Calculated properties

## [Co(H<sub>2</sub>PO<sub>4</sub>)(H<sub>2</sub>O)<sub>5</sub>]2+ in water, octahedral, singlet, ligand bound by 1 phosphoryl O, protonated at phosphoryl O ×2; ligand, in any protonation state: phosphate
B3LYP-D4/C-PCM with no outer waters results
bond length from Co to the ligand's phosphoryl O: 1.882 Å
shortest cobalt–water bond length: 1.915 Å
longest Co–water bond distance: 1.935 Å